Computed values

Ru transport along the Σ11 (113)/[1-10] symmetric tilt grain boundary in face-centred cubic Ir by DFT-PBEsol (remark: the same calculation in r2SCAN missed its lab check) => substitutional Ru energy relative to the most stable Ru site there 0.00 eV, substitutional ruthenium–iridium vacancy pair energy relative to the most stable ruthenium state there 1.67 eV